DFT results

compound & system & method & remark & result \\
\hline
SiOCH model surface of methylated a-SiO2 (2.8 Si-CH3/nm², 1.4 OH/nm²) & reaction O-H* + Ru(acac)2(CO)2 → O-Ru(acac)(CO)2* + Hacac (Ru(acac)2(CO)2 = bis(acetylacetonato)dicarbonylruthenium) at a full inhibitor layer of acetic acid (bound by AcOH + OH* → C2H3O2* + H2O; 0.7 per nm²), 1.45 nm² supercell & r²SCAN+rVV10 & not checked against measurements; from a constrained structure, not a true saddle; one patch of a glass that a learned potential made; the slab may have a lower form; the top may be a constrained point on the way into the layer & transition-state energy referenced to the reactants at infinite separation 1.03 eV; ΔE‡ shift of the TS level by the inhibitor (inhibited − uninhibited, best site on each) 0.74 eV \\
clean C54-TiSi2(001) & reaction Ru(EtCp)(dmpd) → Ru(EtCp)* + dmpd* (Ru(EtCp)(dmpd) = (2,4-dimethylpentadienyl)(ethylcyclopentadienyl)ruthenium), A = 1.57 nm², P = 10 Pa & transition-state theory on r²SCAN+rVV10 & this method missed its lab check on sticking probabilities; a higher saddle may lie on the way; the saddle may be that of another motion; the slab has a lower form & log10 of the reverse rate constant in s⁻¹ at 250 °C 2.2; log10 of the reaction probability per surface collision at 250 °C 0.0 \\
non-crystalline HfO2 with an areal fluorine density of 6.7 atoms nm⁻² & reaction MoO2Cl2 → MoO2Cl* + Cl* (with one of the surface's O pulled off it and onto the Mo in the product's settled form), 1.19 nm² supercell & ωB97M-V//r²SCAN+rVV10 & r2SCAN+rVV10 missed its lab check on barriers; one patch of a glass that a learned potential made; the slab has a lower form & transition-state energy referenced to the reactants at infinite separation -0.95 eV \\
a-Al2O3 (7.2 OH/nm²) & reaction WOCl4 → WOCl3* + Cl* at a full inhibitor layer of aniline (bound by aniline + OH* → C6H6N* + H2O; 4.5 per nm²), less one molecule per cell,, A = 1.11 nm², P = 10 Pa & transition-state theory on rev-vdW-DF2//r²SCAN+rVV10 & not checked against measurements; from a constrained structure, not a true saddle; one patch of a glass that a learned potential made; the slab has a lower form; with estimated vibrations & log10 of the rate constant from the adsorbed state in s⁻¹ at 400 °C -4.3 \\
clean TiN(100) surface & reaction Ru(chd)(CO)3 → Ru(chd)(CO)2* + CO* (Ru(chd)(CO)3 = tricarbonyl(1,3-cyclohexadiene)ruthenium) at a full inhibitor layer of 3-hexyne (bound by hexyne → C6H9* + ½ H2; 2.8 per nm²), 1.78 nm² supercell & optB88-vdW//r²SCAN+rVV10 & not checked against measurements & reaction energy with the products still adsorbed, referenced to the separated reactants 0.44 eV \\
bare Ru(0001) & reaction Ru(tmm)(CO)3 → C7H5O3Ru* + H* (by C-H scission; Ru(tmm)(CO)3 = tricarbonyl(trimethylenemethane)ruthenium) at a full inhibitor layer of benzenethiol (bound by PhSH → C6H5S* + ½ H2; 1.9 per nm²), 1.57 nm² cell, gas at 10 Pa & transition-state theory on rev-vdW-DF2//r²SCAN+rVV10 & not checked against measurements; the inhibitors move aside, over an unknown barrier; the top may be a constrained point on the way into the layer; with estimated vibrations & E_a(from adsorbed state, 250 °C) in the Arrhenius rate law 1.06 eV; log10 of the rate constant from the adsorbed state in s⁻¹ at 250 °C 2.2; log10 of the reverse rate constant in s⁻¹ at 250 °C 4.5; log10 of the reaction probability per surface collision at 250 °C -11.5 \\
amorphous Si3N4 with 4.3 NH2 and 4.3 NH per nm², carrying the product of N-H* + Ru(EtCp)(NC4H4) → N-Ru(EtCp)* + pyrrole & H2 adsorbed, 1.16 nm² cell & HSE06-D3(BJ)//r²SCAN+rVV10 & not checked against measurements; one patch of a glass that a learned potential made; the precursor's own reaction is doubtful; the slab has a lower form & non-dissociative adsorption energy (negative if bound) -0.13 eV \\
clean W(110) & reaction MoCp2H2 → C10H11Mo* + H* (by C-H scission; MoCp2H2 = bis(cyclopentadienyl)dihydridomolybdenum) at a full inhibitor layer of bis(dimethylamino)dimethylsilane (bound by SiMe2(NMe2)2 → SiC4H12N* + C2H6N*; 1.3 per nm²), A = 1.48 nm², P = 10 Pa & transition-state theory on optB88-vdW//r²SCAN+rVV10 & not checked against measurements; an unconfirmed saddle; other bonds change too; the inhibitors move aside, over an unknown barrier; the top may be a constrained point on the way into the layer; with estimated vibrations & log10 of the rate constant from the adsorbed state in s⁻¹ at 250 °C 2.2; log10 of the reverse rate constant in s⁻¹ at 250 °C 5.1; log10 of the reaction probability per surface collision at 250 °C -8.1 \\
clean Cu(111) & reaction Ru(chd)(CO)3 → Ru(chd)(CO)2* + CO* (Ru(chd)(CO)3 = tricarbonyl(1,3-cyclohexadiene)ruthenium) at a full inhibitor layer of 3-hexyne (bound by hexyne → C6H9* + ½ H2; 2.7 per nm²), 1.48 nm² supercell & r²SCAN+rVV10 & - & r‡(Ru–C) for the reacting atoms 2.41 Å; r‡(Ru–Cu) for the reacting atoms 5.54 Å; r‡(C–Cu) for the reacting atoms 3.73 Å \\
Si(100)-(2×1) surface with one OH and one H per dimer and all OH groups aligned on one side of the row & reaction O-H* + HfCp(NMe2)3 → O-Hf(NMe2)3* + CpH (HfCp(NMe2)3 = (cyclopentadienyl)tris(dimethylamido)hafnium), 1.18 nm² supercell & r²SCAN+rVV10 & - & d_TS(H–C) of the bond formed in the reaction 1.36 Å; d_TS(Hf–O) of the bond formed in the reaction 2.22 Å; d_TS(O–H) of the bond cleaved in the reaction 1.29 Å; lower bound on the imaginary frequency of the transition state 1041 1/cm \\
amorphous MoO3 with 4.1 OH per nm² (a model of molybdenum's native oxide), carrying the product of O-H* + MoCl5 → O-MoCl4* + HCl (with that O pulled off the surface) & reaction MoOCl4* + H2 → MoHCl4(OH)*, 1.46 nm² cell, gas at 10 Pa & transition-state theory on HSE06-D3(BJ)//r²SCAN+rVV10 & not checked against measurements; from a constrained structure, not a true saddle; one patch of a glass that a learned potential made; the precursor's own reaction is doubtful; the product can fall back, so it assumes a further step that takes 1 s; with estimated vibrations & log10(r_net / s⁻¹) per site at 150 °C, competing reactions neglected -22.7; log10(r_net / s⁻¹) per site at 250 °C, competing reactions neglected -18.7; log10(r_net / s⁻¹) per site at 350 °C, competing reactions neglected -17.3; log10(r_net / s⁻¹) per site at 450 °C, competing reactions neglected -16.3 \\
wurtzite CoO(0001) with 5.7 bridging OH per nm² (a model of cobalt's native oxide), carrying the product of Mo(CO)6 → Mo(CO)5* + CO & reaction Mo(CO)5* + H2 → Mo(CO)5(H2) (which leaves the surface), 1.40 nm² supercell & optB88-vdW//r²SCAN+rVV10 & not checked against measurements; this method nearly closes the oxide's gap & barrier height measured from the adsorbed state 0.77 eV; transition-state energy referenced to the reactants at infinite separation 0.66 eV; reaction energy with the products still adsorbed, referenced to the separated reactants 0.31 eV; net reaction energy with reactants and products at infinite separation 0.87 eV; energy of desorption of the volatile product 0.56 eV \\